Calculated properties

We ran DD-PBE0 on HSE06 geometries on the vacancy–hydrogen complex (v(N)–Hᵢ) in h-BN (#194) (at the measured lattice, charge -1, spin 1/2, about Cs symmetry, nucleus: B with 2 N at 1.48 to 1.58 Å and 1 B at 1.86 Å, with the most spin, mean of 2 alike) and found that its isotropic ¹¹B hyperfine coupling constant is 15.3 MHz, its ¹¹B anisotropic hyperfine constant b (A∥ = a + 2b) is 20.1 MHz, its boron-11 quadrupole coupling constant (QCC) is 2.00 MHz and its N↑ − N↓ in the atom's Voronoi cell is 0.311 electrons.